BeCN2 (I-4m2) was studied in DFT (LDA), where its computed band gap equals 3.44 eV.
Within MACE-MPA-0 (machine-learned potential), Ag3PSe4 (Pmn21) is found to have a volume of 25.8 Å³ per atom.
Within DFT-HSE06, the (11-20) surface of Ga4AlAs4Sb (R3m) (6.1 Å film) is found to have a computed band gap of 0.78 eV.
A (001)-oriented film of ZrGe<sub>3</sub> (about 10 Å thick, with Hf for the outermost Zr) was studied in DFT-PBEsol (remark: doubtful), where its density of states within about 0.2 eV of the Fermi level equals 0.430 states/eV per atom.
Within DFT-HSE06, Ag2InSbSe4 (Aem2) is found to have a volume of 28.9 Å³ per atom.
Within r2SCAN+rVV10, a (010) slab of Ni<sub>2</sub>SnSb (Pbcm) (10.2 Å film) (remark: doubtful: it includes the strain energy of another functional's geometry) is found to have a surface energy of 1.37 J/m².
LiScZrCoCu<sub>2</sub>Al<sub>3</sub> (Pm) was studied in SG4, where its volume equals 15.5 Å³ per atom.
The (11-20) surface of Ta3Cu2Al3 (P3m1) (6.5 Å film) was studied in DFT-HSE06 (remark: doubtful: it includes the strain energy of another functional's geometry), where its surface energy equals 1.80 J/m².
Within DFT (LDA), a (10-10) slab of MgScNi (P-62m) (12.1 Å film) (remark: doubtful: it includes the strain energy of another functional's geometry) is found to have a surface energy of 1.32 J/m².
Within DFT-HSE06, Cd<sub>In</sub> in InAl<sub>5</sub>P<sub>3</sub>Sb<sub>3</sub> (P3m1) (1 in 4) (remark: doubtful) is found to have a net spin moment of the cell of 0.000 μB and a largest spin moment on one atom of 0.000 μB.
Within DFT-r2SCAN, O<sub>P</sub> in In<sub>4</sub>NPAs<sub>2</sub> (Pm) (1 in 4) is found to have a substitution energy of -1.70 eV.
Within HSE03, the (110) surface of Ti2WRh (P4/mmm) (8.7 Å film) is found to have a work function of 4.45 eV.
Within mBEEF, Ta2Sn4Pt2PSe15 (P3m1) (far pair) is found to have a density of states within about 0.4 eV of the Fermi level of 0.293 states/eV per atom.
Within DFT-PBEsol, Va<sub>Ag</sub><sup>0</sup> in La<sub>2</sub>NiAg (P2<sub>1</sub>/m) (32-atom cell) is found to have a density of states within about 0.4 eV of the Fermi level of 0.947 states/eV per atom.
AlBN<sub>2</sub> (P-4m2) was studied in DD-r2SCANH, where its computed widest gap near the Fermi level equals 4.749 eV and its computed gap between filled and empty levels equals 4.749 eV.
Within GAM, a (100) slab of Mg<sub>2</sub>ZnN<sub>2</sub> (I4/mmm) (6.3 Å film) is found to have a surface energy of 1.17 J/m².